First-principles data

HSE06 gives AgPdSbS3 [P2_12_12_1] a calculated minimum direct band gap of 1.66 eV, a bandgap calculated with spin–orbit coupling (SOC) of 1.59 eV and a calculated min. direct gap (incl. SOC) of 1.64 eV.